According to HSE, an O vacancy near the interface of Al2O3 on As-terminated In0.5Ga0.5As(001) (5.2 Å into the amorphous Al2O3 from interface 1, the upper As-terminated (001) face of In0.5Ga0.5As against Al2O3, at a site bonded to 3 Al) (remark: one site in one model; shallow levels aren't counted) has a lowest-energy charge state with the Fermi level at the In₀.₅Ga₀.₅As valence band edge of 1 e and a stable defect charge state at E_F = E_C of In₀.₅Ga₀.₅As of 0.00 e.